r²SCAN+rVV10//rev-vdW-DF2 gives cyclo[CCCH2CH2CCCH2CH]* + O* → cyclo[CCCH2CHCCCHCH2]* + OH* on Rh(211) (remark: not checked against measurements; the slab's lower magnetic state isn't used) a reaction energy for separately adsorbed reactants and products of -0.25 eV.

rev-vdW-DF2 gives the reaction MoI* + H* → Mo* + HI* on Si-terminated hexagonal MoSi2(10-11) (remark: this method puts whole depositions too far uphill) a reaction energy for separately adsorbed reactants and products of 2.31 eV.

r²SCAN+rVV10//rev-vdW-DF2 gives the reaction RuCp2* + O* → Ru(cyclo[CCHCHCHCH])(Cp)* + OH* on Ru(10-15) (remark: this method puts whole depositions too far uphill) a reaction energy for separately adsorbed reactants and products of -0.79 eV.

ωB97M-V//r²SCAN+rVV10 with a CCSD(T) cluster correction predicts that the reaction SiHSiH3(g) + H* → SiH2(SiH3)* (insertion in a surface bond) at a surface Si atom at a step's edge on hydrogen-passivated silicon (001) 2×1 surface having SB steps without rebonded edge atoms (4.73 nm² cell) (remark: not checked against measurements; a structure isn't fully relaxed) has an energy of the product relative to the separated reactants of -2.42 eV.

rev-vdW-DF2 predicts that CHC* → C2* + H* on the Si-terminated CoSi2(111) surface (remark: not checked against measurements) has a reaction energy for separately adsorbed reactants and products of 0.50 eV.

rev-vdW-DF2 gives the reaction Al(CH3CH(CH2)CH3)3* + Ti(N(CH3)2)2Cl2* → Al(CH3CH(CH2)CH3)3Cl* + Ti(N(CH3)2)2Cl* on Al-terminated Al3Ti(110) (remark: this method puts whole depositions too far uphill) a reaction energy for separately adsorbed reactants and products of 0.07 eV.

ωB97M-V//r²SCAN+rVV10 predicts that the reaction O-H* + benzaldehyde → O-(benzaldehyde·H)* on a-Al2O3 with an OH site density of 7.2 sites/nm² (1.11 nm² cell) (remark: not checked against measurements; one patch of a glass that a learned potential made; other bonds change too; the path is probably at a poor site; the slab has a lower form) has a ΔE_r for forming the adsorbed products from the non-interacting reactants, with the surface annealed of -1.03 eV.

rev-vdW-DF2//r²SCAN+rVV10 gives the reaction MoCl5 → MoCl4* + Cl* at a full inhibitor layer of acetic acid (bound by AcOH + OH* → C2H3O2* + H2O; 5.7 per nm²) on OH-covered wurtzite CoO(0001) (5.7 bridging OH/nm²) as a model for the native oxide on Co (1.40 nm² cell) (remark: not checked against measurements; a surface atom is drawn up, over an unknown barrier; this method nearly closes the oxide's gap) a ΔE, separated reactants → adsorbed products of -0.65 eV.

optB88-vdW//rev-vdW-DF2 predicts that the reaction WH2(Cp)* → WH(Cp)* + H* on W(110) (remark: this method puts whole depositions too far uphill) has a reaction energy for separately adsorbed reactants and products of -0.12 eV.

r²SCAN+rVV10 predicts that the reaction Ru(EtCp)2 → C14H17Ru* + H* (by C-H scission; Ru(EtCp)2 = bis(ethylcyclopentadienyl)ruthenium) at a full inhibitor layer of butanethiol (bound by BuSH → C4H9S* + ½ H2; 5.9 per nm²), less one molecule per cell, on bare Mo(110) (1.54 nm² cell) (remark: not checked against measurements; the inhibitors move aside, over an unknown barrier) has a ΔE, separated reactants → adsorbed products of 0.29 eV.

RPBE//r²SCAN+rVV10 gives the reaction SiHCl* → Si* + HCl(g) (elimination from an adsorbed fragment; the group's Cl leaves with one of its own H atoms) bridging neighbouring atoms of two dimers in one row (Ge and Ge) on otherwise unpassivated Si(001)-(2×1) with Ge in the topmost layer (2.36 nm² cell) (remark: not checked against measurements; the initial surface has a lower form) a reaction energy with products at infinite separation of 1.24 eV.

r²SCAN+rVV10 predicts that the reaction BuSH → C4H9S* + H* (by C-H scission; BuSH = butanethiol) on clean C54-TiSi2(001) (1.57 nm² cell) (remark: not checked against measurements; other bonds change too; the slab has a lower form) has a ΔE, separated reactants → adsorbed products of -0.66 eV.

r²SCAN+rVV10//rev-vdW-DF2 predicts that the surface step SiH3Cl(ads) → SiH2Cl(ads) + H(ads) on CsCl-structured RuSi(110) with mixed Ru/Si termination (remark: not checked against measurements) has a reaction energy for separately adsorbed reactants and products of 0.03 eV.

optB88-vdW//rev-vdW-DF2 predicts that the surface reaction cyclo[CCCHCHCH]* → CCHCHCHC* on a Mo3Si(110) surface terminated by Si (remark: not checked against measurements) has a reaction energy for separately adsorbed reactants and products of 0.17 eV.

optB88-vdW//rev-vdW-DF2 predicts that the reaction star-C4* → CCC* + C* on Si-terminated tetragonal WSi2(112) (star-C4: three bare carbon atoms around a fourth) (remark: not checked against measurements; the surface itself rearranges) has a reaction energy for separately adsorbed reactants and products of -0.45 eV.

optB88-vdW//r²SCAN+rVV10 gives the reaction OH* + nPrCOOH → C4H7O2* + H2O (nPrCOOH = butanoic acid) on methylated amorphous SiO2 (a model of SiOCH), with 2.8 Si-CH3 and 1.4 OH per nm² (1.45 nm² cell) (remark: not checked against measurements; one patch of a glass that a learned potential made; the slab may have a lower form) a ΔE, separated reactants → adsorbed products of -0.61 eV, a net reaction energy with reactants and products at infinite separation of -0.19 eV and a byproduct desorption energy, E_des of 0.43 eV.

optB88-vdW//rev-vdW-DF2 predicts that the reaction HfI* + H* → Hf* + HI* on Si-terminated HfSi(210) (axes b < c < a) (remark: this method puts whole depositions too far uphill) has a reaction energy for separately adsorbed reactants and products of 2.29 eV.

HSE06-D3(BJ)//r²SCAN+rVV10 predicts that the reaction HfCl4 → HfCl3* + Cl* at a full inhibitor layer of butylphosphonic acid (bound by BuPO3H2 + OH* → PC4H10O3* + H2O; 3.3 per nm²), less one molecule per cell, on amorphous HfO2 with 6.7 OH per nm² (1.19 nm² cell) (remark: not checked against measurements; one patch of a glass that a learned potential made) has a ΔE, separated reactants → adsorbed products of -2.07 eV.

RPBE//rev-vdW-DF2 predicts that the Mo(OH)* ⟶ Mo* + OH* dissociation on the Si-terminated (110) facet of Mo5Si3 (remark: this method puts whole depositions too far uphill) has a reaction energy for separately adsorbed reactants and products of 0.85 eV.

rev-vdW-DF2//r²SCAN+rVV10 predicts that the etch step O3(g) → O (on 3 Mo) + O2 (near the surface, with no covalent bond to it) (O3 breaking its O-O bond) on monolayer MoS2, with one top S in 16 missing (1.40 nm² cell) (remark: not checked against measurements) has an E(product) − E(separated reactants) of -5.66 eV.

rev-vdW-DF2 predicts that the elementary step IrCl2* → IrCl* + Cl* on the Si-terminated (011) surface of IrSi (axes b < a < c) (remark: this method puts whole depositions too far uphill) has a reaction energy for separately adsorbed reactants and products of -0.54 eV.

RPBE//rev-vdW-DF2 predicts that the reaction Ta((CH3)3CNH)(NH3)* → Ta((CH3)3CNH2)(NH2)* on N-terminated ε-TaN(10-11) (remark: this method puts whole depositions too far uphill) has a reaction energy for separately adsorbed reactants and products of -0.45 eV.

HSE06-D3(BJ)//r²SCAN+rVV10 gives the reaction O-H* + HfI4 → O-HfI3* + HI on hydroxylated monoclinic ZrO2(-111) facet bearing 4.5 bridging OH groups per square nanometer (1.33 nm² cell) (remark: not checked against measurements; other bonds change too) a ΔE, separated reactants → adsorbed products of -2.87 eV, a net reaction energy with reactants and products at infinite separation of -2.14 eV and a byproduct desorption energy, E_des of 0.73 eV.

r²SCAN+rVV10//rev-vdW-DF2 gives MoNI2* dissociation to MoI2* and N* on β-Mo2N(001) (Mo/N termination) (remark: this method puts whole depositions too far uphill; the program warned about an electronic state) a reaction energy for separately adsorbed reactants and products of 0.11 eV.